{"formula": "SrNdAlGeO6", "sg": "C2/c", "xc": "r²SCAN", "remark": "4f moments left out", "net magnetic moment μ [μ_B/atom]": 0.00}
{"formula": "orthorhombic CsW2O6", "sg": "Cmmm", "xc": "r²SCAN", "net magnetic moment μ [μ_B/atom]": 0.00}